First-principles data

MnCo3PbGa3 (space group R3) by PBEsol -> magnetic moment 0.6 μB per atom
tetragonal Sr2RuSnO6 (space group #87), +1.6% equibiaxial strain in (001) by PBEsol -> magnetic moment 0.2 μB per atom
FeCo2 (space group P-6m2), +2.4% biaxial strain in the (0001) plane by LDA -> magnetic moment 1.5 μB per atom
PbNdZnTaO$_{6}$ (space group F$\bar{4}$3m) by B3LYP -> magnetic moment 0.3 μB per atom